LAK on r2SCAN geometries gives a Ga atom (neighbours O at 1.84, 1.86, 1.96 and 1.99 Å; nearest metal Zn at 2.58 Å; 1.98 Å from the defect) at an O vacancy (charge +1; the missing O was bonded to 1 Ga and 2 Zn; nearest metals Zn at 1.5 Å, Ga at 2.0 Å, Zn at 2.8 Å, Ga at 3.0 Å and Zn at 3.1 Å) in Ga-Zn-O in the amorphous phase (Ga:Zn at. ratio 2:1) (remark: not checked against measurements; a learned potential made the glass; the isotropic part lacks core polarization; this form is never the stable one in HSE06) an isotropic ⁶⁹Ga hyperfine coupling of 635 MHz, a principal ⁶⁹Ga hyperfine value (smallest in size) of 583 MHz, a principal ⁶⁹Ga hyperfine value (middle in size) of 584 MHz and a principal ⁶⁹Ga hyperfine value (largest in size) of 739 MHz.
r2SCAN ΔSCF predicts that a defect pair of a substitutional N impurity at the O site and a substitutional Si impurity at the Al site in alpha-aluminum oxide [R3̄c, no. 167] (charge 0, atom: O with 1 Si at 1.79 Å and 3 Al at 1.91 to 2.05 Å, 1.8 Å from the defect) (remark: such values missed their lab check) has a core-level O 1s binding-energy shift (relative to the perfect crystal) of 0.37 eV, an initial-state part of the O 1s shift (relative to the perfect crystal) of 0.52 eV and a final-state (screening) part of the O 1s shift (relative to the perfect crystal) of -0.15 eV.